LAK on r2SCAN geometries predicts that an H atom (neighbours In at 1.75 Å (which has 4 O), In at 2.37 Å (4 O); nearest O at 2.58 and 2.71 Å) at an O vacancy with one H 2.1 Å away (charge -1; as H on metal; the missing O was bonded to 3 In; the metals nearest to the vacant site are In at 1.7 Å, In at 1.8 Å, In at 2.2 Å, In at 3.6 Å and In at 3.9 Å) in amorphous indium zinc oxide with an atomic In:Zn ratio of 5:1 (remark: such values missed their lab check, which had only other elements; a learned potential made the glass; the structure isn't a minimum in HSE06; metals trap two of the electrons, and in HSE06 such forms are almost never as stable as charge +1) has a C_Q(²H) of 0.052 MHz and a quadrupolar asymmetry parameter ηQ of 0.29.

r2SCAN+rVV10 gives SiMe3Cl adsorbed on Cu(100), with half a layer of Cl in fourfold hollows (c(2×2)) (undissociated, 0.99 molecules/nm²) a minimum non-bonding Cl···Cl separation, adsorbate to surface of 3.60 Å.